First-principles data

pristine iridium (111) substrate, surface Ir atom (bonded to 9 Ir, and to In of the adsorbate; level with the adsorbate-free surface's top heavy atom) beside intact adsorbed InCl3, coverage 0.98 per nm² | r2SCAN ΔSCF on r2SCAN+rVV10 geometries (remark: its lab check passed, but had no case like this; at best metastable, as a reacted form is lower) | Ir 4f7/2 BE (vs. E<sub>F</sub>, one-point calibration to experiment): 60.44 eV | Ir 4f7/2 binding energy shift relative to the substrate peak: -0.36 eV | ΔBE_initial(Ir 4f7/2) vs. substrate peak: -0.49 eV | final-state (screening) contribution to the Ir 4f7/2 binding energy shift from the substrate line: 0.13 eV